Calculated properties

Task: estimate the MACE-MPA-0 (machine-learned potential) result for orthorhombic YScAl<sub>2</sub>N<sub>4</sub> in Pmmm, no. 47.
Answer: ΔE<sub>f</sub> -1.22 eV atom⁻¹

Task: estimate the PET-MAD-S 1.6 (machine-learned potential) result for Al2AsSb in P4/mmm.
Answer: ΔE<sub>f</sub> -0.05 eV atom⁻¹

Task: estimate the r2SCAN meta-GGA result for cubic HfTiW<sub>4</sub> in F-43m, no. 216 (remark: doubtful: it includes the strain energy of another functional's geometry).
Answer: ΔE<sub>f</sub> -0.07 eV atom⁻¹

Task: estimate the GGA-PBE result for orthorhombic TaW<sub>3</sub> in Ama2, no. 40.
Answer: ΔE<sub>f</sub> 0.04 eV atom⁻¹

Task: estimate the MACE-MPA-0 (machine-learned potential) result for trigonal rhenium ditelluride in P-3m1, no. 164 (remark: doubtful: it includes the strain energy of another functional's geometry).
Answer: ΔE<sub>f</sub> 0.28 eV atom⁻¹

Task: estimate the DFT-LDA result for orthorhombic YScN<sub>2</sub> in Imma, no. 74 (remark: doubtful: it includes the strain energy of another functional's geometry).
Answer: ΔE<sub>f</sub> -2.21 eV atom⁻¹

Q: What does DFT-LDA give for Pb6Se5Te in P-6m2?
A: The ΔE<sub>f</sub> is -0.39 eV atom⁻¹.

Task: estimate the WC result for zavaritskite (bismuth oxyfluoride) (remark: doubtful: it includes the strain energy of another functional's geometry).
Answer: ΔE<sub>f</sub> -1.82 eV atom⁻¹

Task: estimate the DFT-LDA result for PbSi5C5Sn in P3m1 (remark: doubtful: it includes the strain energy of another functional's geometry).
Answer: ΔE<sub>f</sub> 0.20 eV atom⁻¹

Q: What does PW91 give for YPbPS in P4/mmm?
A: The ΔE<sub>f</sub> is -1.09 eV atom⁻¹.

Q: What does RPBE give for Os2CdZn4Ga in R-3m?
A: The ΔE<sub>f</sub> is 0.30 eV atom⁻¹.

Task: estimate the revPBE result for monoclinic In<sub>3</sub>GaNAs<sub>3</sub> in Pm, no. 6 (remark: doubtful: it includes the strain energy of another functional's geometry).
Answer: ΔE<sub>f</sub> -0.06 eV atom⁻¹

Q: What does MACE-MPA-0 (machine-learned potential) give for orthorhombic In<sub>2</sub>AlPSb<sub>2</sub> in Imm2, no. 44?
A: The ΔE<sub>f</sub> is -0.17 eV atom⁻¹.

Q: What does vdW-DF-C09 give for tetragonal BaSnO<sub>2</sub> in P4/nmm, no. 129?
A: The ΔE<sub>f</sub> is -1.95 eV atom⁻¹.

Task: estimate the PBE+SOC result for trigonal Sn<sub>7</sub>Ge<sub>3</sub>Pb<sub>2</sub> in P3m1, no. 156 (remark: doubtful: it includes the strain energy of another functional's geometry).
Answer: ΔE<sub>f</sub> 0.09 eV atom⁻¹

Q: What does rev-vdW-DF2 give for trigonal PtTeSe in P3m1, no. 156?
A: The ΔE<sub>f</sub> is -0.37 eV atom⁻¹.

Task: estimate the DFT-LDA result for monoclinic NaLiY<sub>2</sub>Te<sub>4</sub> in Cm, no. 8 (remark: doubtful: it includes the strain energy of another functional's geometry).
Answer: ΔE<sub>f</sub> -1.28 eV atom⁻¹

Q: What does PET-MAD-S 1.6 (machine-learned potential) give for InAl2 in Cmcm?
A: The ΔE<sub>f</sub> is 0.13 eV atom⁻¹.

Q: What does GGA-PBEsol give for trigonal AlB<sub>2</sub>N<sub>3</sub> in P3m1, no. 156?
A: The ΔE<sub>f</sub> is -1.03 eV atom⁻¹.

Task: estimate the GGA-PBEsol result for hexagonal LiCo<sub>6</sub>B<sub>4</sub> in P-6m2, no. 187 (remark: doubtful).
Answer: ΔE<sub>f</sub> -0.26 eV atom⁻¹

Q: What does GGA-PBEsol give for V2S5 in I4/mmm?
A: The ΔE<sub>f</sub> is -0.35 eV atom⁻¹.

Q: What does RPBE give for Lu2ScGa9 in P-3m1?
A: The ΔE<sub>f</sub> is -0.45 eV atom⁻¹.

Task: estimate the MACE-MPA-0 (machine-learned potential) result for trigonal Zn<sub>2</sub>SeS in P3m1, no. 156 (ordered, space group P3m1, 12% unlike pairs).
Answer: ΔE<sub>f</sub> -0.76 eV atom⁻¹

Q: What does MACE-MPA-0 (machine-learned potential) give for rhombohedral V<sub>3</sub>Sb<sub>2</sub> in R-3m, no. 166?
A: The ΔE<sub>f</sub> is -0.13 eV atom⁻¹.